{"compound": "Ba6SrZr(BO3)6", "space_group": "R-3, rhombohedral", "method": "HSE06", "computed least direct gap [eV]": 5.93, "computed band gap with spin-orbit coupling [eV]": 5.87}
{"compound": "Pb4CrSb3O13", "space_group": "R3m, rhombohedral", "method": "HSE06", "computed least direct gap [eV]": 1.94, "computed band gap with spin-orbit coupling [eV]": 1.79}
{"compound": "scheelite CsRuO4", "method": "HSE06", "computed least direct gap [eV]": 1.64}
{"compound": "Hf3Au4Sn4", "space_group": "I-42m, tetragonal", "method": "HSE06", "computed least direct gap [eV]": 1.28, "computed band gap with spin-orbit coupling [eV]": 0.60, "computed least direct gap with spin-orbit coupling [eV]": 1.18}